Simulation summary

According to r2SCAN, the chalcopyrite CuS2Tl (001) surface (terminated by half a layer of TlCu over 2 S) has an averaged surface energy E_surf of 0.49 J/m^2 and an average of the principal surface stresses (mean of both faces, tension positive) of 0.5 N/m.
At the r2SCAN+U level, cubic perovskite O3SrV shows a ΔEf of -2.9 eV/atom.
At the r2SCAN level, the Au2Ho2Sn (100) surface in P4_2/mnm (terminated by half a layer of Sn over 2 Au) shows a surface formation energy of 1.1 J/m^2.
According to r2SCAN+rVV10 with HSE06 band edges, the point defect Cr(In) in AlAs4In3 in P-43m has an ε(0/1+) − Ev of 0.31 eV, an Ec − ε(0/1+) of 0.73 eV, an ε(1-/0) − Ev of 0.73 eV and an Ec − ε(1-/0) of 0.30 eV.
According to r2SCAN, the Ba13Ca2 (023) surface in P-1 (terminated by Ba13Ca2 over Ba13Ca2) has an average surface stress (fxx + fyy)/2 (positive in tension) of 0.0 N/m.
At the r2SCAN+rVV10 level, the Cd4S3Se (11-20) surface in R3m (terminated by Cd4S3Se over Cd4S3Se, from the bulk band edges) shows a CBM depth below vacuum of 4.9 eV.
According to r2SCAN with HSE06 band edges, the point defect V(Te) in GeMgO6Te in P-31c (remark: further charges may be stable) has an ε(4-/3-) − Ev of 4.62 eV and an Ec − ε(4-/3-) of 0.11 eV.
At the r2SCAN level, the Ba3Ir2NiO9 (0001) surface in P6_3/mmc (terminated by half a layer of Ni over BaO3) shows a surface formation energy of 0.9 J/m^2.
According to r2SCAN, the neutral point defect V(Y) in orthorhombic F3Y in Pnma (Y-rich chemical potentials) has an unrelaxed formation energy E_f of 22.04 eV and a change in total magnetic moment of 3 μB.
According to r2SCAN, the chalcopyrite As2CdSi (001) surface (terminated by half a layer of As over CdSi) has a vertical relaxation of surface arsenic (negative towards the centre of the slab) of 0.17 Å.
At the r2SCAN+rVV10 with HSE06 band edges level, C on O's site in CsAgO in I4/mmm shows a ZPL (h⁺ capture at q = 0) of 1.76 eV, a lattice reorganization energy λ (h⁺ capture, initial q = 0) of 0.36 eV, an average phonon energy for hole capture in charge state 0 of 84 meV, a classical hole capture barrier from the configuration coordinate diagram (initial charge 0) of 1.36 eV, an emission peak energy for radiative hole capture in charge state 0 of 1.40 eV and a photoluminescence linewidth at 300 K for recombination of a valence-band hole with the defect in charge state 0 of 0.43 eV.
At the r2SCAN level, the PdPrZn (10-10) surface in P-62m (terminated by Zn over PdPrZn) shows an electron work function of 3.7 eV.
At the r2SCAN+U level, the BaF2Fe2O7P2 (021) surface in Pmmn (terminated by O (out of OF) over 2 O, F (out of OF) and P) shows a vertical relaxation of surface oxygen (negative towards the centre of the slab) of 0.12 Å.
According to r2SCAN, the Be2N3P (010) surface in Cmc2_1 (terminated by Be2N3P over Be2N3P, from the bulk band edges) has an ionisation energy of 6.8 eV.
At the r2SCAN+U level, a chemically disordered alloy of Sr2Mo0.75Ru0.25O4 in I4/mmm (remark: One of its two starts of the spins gave no result, and may have been far lower, so its energies are only upper limits) shows an average sphere-integrated spin moment magnitude per Mo atom of 0.89 μB and an average sphere-integrated spin moment magnitude per Ru atom of 0.63 μB.
According to r2SCAN, the neutral point defect V(Mo) in Gd2Mo4O15 in P-1 (2i site at (0.48, 0.07, 0.13), Mo-rich conditions) has an E_f of 11.7 eV.
According to r2SCAN with HSE06 band edges, interstitial H in ZnWO3F2 in Cmcm has a photoluminescence linewidth at 300 K for recombination of a valence-band hole with the defect in charge state 0 of 0.72 eV.
According to r2SCAN, the (10-11) surface of ScMgPd2Ga2 in P-3m1 (ending in half a plane of Sc over Ga) has an electron work function of 3.8 eV.
At the r2SCAN level, the (0001) surface of Sc4S in R-3m (ending in Sc over Sc and S) shows an electron work function of 3.6 eV.
According to r2SCAN with HSE06 band edges, the point defect C(N) in Mg3N2 in Ia-3 (on the 8a site, fractional coordinates 0, 0, 0) has a photoluminescence linewidth at 300 K for recombination of a valence-band hole with the defect in charge state -1 of 0.49 eV.
According to HSE06, the point defect Mg(Pr) in Cl4ErH2Pr in P-6m2 (remark: 4f levels left out) has an ε(1-/1+) − Ev of 2.11 eV and an Ec − ε(1-/1+) of 2.89 eV.
According to r2SCAN, a single silicon impurity atom in cubic perovskite NbO3Sr (remark: it replaces Nb) has an enthalpy of solution at saturation of 2.65 eV and a solute relaxation volume of -13.7 Å³ per solute atom.
At the r2SCAN with HSE06 band edges level, the point defect V(Li) in Li14O14Pb3Rb2 in Immm (Wyckoff position 16o (0.23, 0.34, 0.13)) (remark: further charges may be stable) shows a PL FWHM (300 K, electron capture, initial charge 0) of 0.65 eV.
According to r2SCAN+rVV10, a chemically disordered alloy of Cd0.938Sn0.062S in P6_3mc has a mixing enthalpy of 14.5 meV atom⁻¹, a solid-solution interaction parameter W of 0.494 eV per shared site, a theoretical density of 4.75 g/cm3 and a volume expansion relative to Vegard's rule of -0.3 %.
According to r2SCAN with HSE06 band edges, the point defect I(Se) in Ag2PSe3 in P2_12_12_1 (on the 4a site, fractional coordinates 0.21, 0.88, 0.74) has a number of unpaired electrons per defect of charge +1 of 0.00, a number of unpaired electrons per defect of charge 0 of 1 and a number of unpaired electrons per defect of charge -1 of 0.00.
At the r2SCAN with HSE06 band edges level, interstitial H in CuBSe2 in Pna21 (in the growth that favours it most) shows a defect formation energy E^f for a mid-gap Fermi level of 1.00 eV.
At the HSE06 level, the zircon-type LuO4V (100) surface in I4_1/amd (terminated by O over LuVO2, from the bulk band edges) shows an ionisation energy of 8.8 eV.
At the r2SCAN level, the spinel N4Sn3 (100) surface in Fd-3m (terminated by half a layer of Sn over 2 N, from the bulk band edges) shows a CBM depth below vacuum of 4.7 eV.
At the r2SCAN level, the (100) surface of La6PtAg5 in Cmmm (ending in La6PtAg5 over La6PtAg5) shows an electron work function of 3.0 eV.
According to r2SCAN+rVV10, CaYRh in I4mm has a ΔEf of -0.5 eV/atom.
At the HSE06 level, HfMn2Se6 in C2/m shows a calculated Eg (1L) of 0.44 eV.
At the r2SCAN level, the orthorhombic Pt3Si (010) surface (terminated by Pt over PtSi) shows a vertical relaxation of surface platinum (negative towards the centre of the slab) of -0.18 Å.